PbSSeSn (Cm, No. 8), selenium-site tellurium (Te_Se) (next to 2 Pb and 3 Sn), site fraction 1/6; r2SCAN+rVV10; a-axis lattice constant: 14.62 Å; b-axis lattice constant: 4.167 Å; c-axis lattice parameter: 8.891 Å; average nearest-neighbor distance at the 5-coordinate dopant site: 3.129 Å; relative change in volume per atom: 1.940 %
Co2LaO5Sr (P4/mmm, No. 123); BEEF-vdW; net magnetic moment μ: 0.39 μB per atom
MoZn4Zr (F-43m, No. 216), neutral zinc vacancy (V_Zn), 24-atom simulation cell; LDA; average DOS within approximately ±0.4 eV of the Fermi level: 0.705 states/eV per atom
Ta3Nb2CrC6 (P3m1), Mn substituting for Cr, 1 in 4; optPBE-vdW; average DOS within approximately ±0.4 eV of the Fermi level: 0.387 states/eV per atom; degree of spin polarisation around EF: 6.23 %; net μ_spin per cell: 7.578 Bohr magnetons; largest atomic spin magnetic moment: 2.146 Bohr magnetons
ordered GaP0.875As0.125 (Fmm2, No. 42), neutral phosphorus vacancy (V_P) (site 2 of 3), 32-atom simulation cell; PBEsol; calculated largest gap near EF: 0.630 eV; calculated occupied-unoccupied gap: 0.000 eV
Ba8Pt3Rh (R-3m, No. 166); r2SCAN; a-axis lattice constant: 9.160 Å; c-axis lattice parameter: 22.35 Å
Al4AuPd, (101) film, approx. thickness: 14 Å, orientation: {111} (parent cubic basis), substitution: Ga for outermost Al; HISS (remark: doubtful); average DOS within approximately ±0.2 eV of the Fermi level: 0.375 states/eV per atom
Au8Rh (I4/mmm, No. 139); r2SCAN; a-axis lattice constant: 8.632 Å; c-axis lattice parameter: 4.136 Å; D_calc: 18.09 g/cm³; avg. NN distance rNN: 2.842 Å; average distance from Au to its 12 nearest neighbors: 2.896 Å
N3Nb2Ta (Imm2, No. 44), niobium-site tungsten (W_Nb) (site 2 of 2), site fraction 1/8; HSE06; substitutional energy: 2.03 eV
NbMo5PtAg (Pmm2), In substituting for Ag, 1 in 4; r2SCAN; average DOS within approximately ±0.4 eV of the Fermi level: 0.945 states/eV per atom
AgAl6NiPt2(11-20) slab (P3m1, No. 156), 6.3 Å thin film; PET-OMat-S (machine-learned potential); specific surface energy: 1.22 J m-2
W2Mo3AlN6 (P3m1), neutral W vacancy (site 2 of 2), 48-atom cell, from the pure elements; r2SCAN; ΔEf: 1.31 eV
BaCa3Sr2 (P4/mmm, No. 123); HSE06; average DOS within approximately ±0.4 eV of the Fermi level: 1.215 states/eV per atom
CoPt3Sn2U4 (Amm2, No. 38); SevenNet-0 (machine-learned potential) (remark: doubtful: the cell and its end members may not have kept one structure); E_mix (ref. U2Co2Sn and U2Pt2Sn, both P4/mbm): 9.131 meV/atom
HfN3NbTa (P3m1, No. 156), neutral niobium vacancy (V_Nb) (site 2 of 2), 48-atom simulation cell; HSEsol; average DOS within approximately ±0.4 eV of the Fermi level: 0.243 states/eV per atom
AuBa2Mg(1 1 0) slab (P4/mmm, No. 123), 11.4 Å thin film; r2SCAN+SOC; average DOS within approximately ±0.2 eV of the Fermi level: 0.944 states/eV per atom